DFT results

When Sc2Al5Si (space group P4/mmm, No. 123) is calculated with r2SCAN+rVV10, the energy of formation is -0.4 eV/atom. We ran r2SCAN on PbGeTe2 (space group R3m) and found that its shear modulus is 17 GPa and its Young's modulus is 43 GPa. We ran G₀W₀@r2SCAN on KTa2RuTe3 (space group P2_1/m, No. 11) (start: r²SCAN) and found that its quasiparticle weight Z at the Fermi level by G0W0 from r2SCAN is 0.65, its narrowing of the bands at the Fermi level by G0W0 from r2SCAN is -13 % and its occupied bandwidth by G0W0 from r2SCAN is 6.79 eV. We ran r2SCAN, for the best-conducting or the mean polarisation on Li5SiSb4 (space group P4/m, No. 83) and found that its energy of the lowest plasmon for the best-conducting or the mean polarisation is 14.90 eV. We ran r2SCAN+rVV10 on BaCuSbH (space group P4/nmm, No. 129) and found that its contrast of the reflectance between polarisations at 1064 nm is 60 points. We ran G₀W₀@r2SCAN (with r2SCAN's spin-orbit coupling added) on HgCdZn2S4 (space group I-42m, No. 121) and found that its calculated least direct gap by G0W0 with spin-orbit coupling is 2.20 eV and its calculated excess of the least direct gap over the band gap by G0W0 with spin-orbit coupling is 0.00 eV. We ran r2SCAN on IrPdIn2 (space group Fm-3m, No. 225) and found that its calculated band gap is 0.0 eV. We ran r2SCAN on CoGe2 (space group Cmce, No. 64) and found that its product of λ and the phonons' mean square energy in r2SCAN, with any correction for spin-orbit coupling is 112 meV² and its logarithmic mean energy of the phonons that couple in r2SCAN, with any correction for spin-orbit coupling is 19.5 meV. We ran r2SCAN on a (100) slab of RhIr3O8 (space group Cmmm, No. 65) and found that its surface energy is 1.6 J/m2. We ran r2SCAN+rVV10 on BaLaSn2O6 (space group R32, No. 155) and found that its calculated band gap is 0.0 eV. When Sm2GeO5 (space group C2/c, No. 15) is calculated with r2SCAN, the bulk modulus is 73 GPa. When MnCd2In4Pb2 (space group Immm, No. 71) is calculated with r2SCAN, the largest atomic moment is 4.28 μB, the magnetisation is 0.00 T, the size of the spin polarisation at Fermi level is 0.00 % and the lead of parallel spins over the best other order is -38.5 meV per magnetic atom.